Calculated properties

B3LYP-D4/C-PCM run on first intermediate in the aqueous cleavage of the Si-B bond of SiF3-BH3⁻ (a cluster model of boron-doped silicon) by water, 3 further explicit waters, in pure water, associative path; at this point: adduct finished: Si-B distance (bond to the leaving group) = 2.001 Å, Si-O distance (new bond) = 1.737 Å, angle between the new bond and the bond to the leaving group = 124 degrees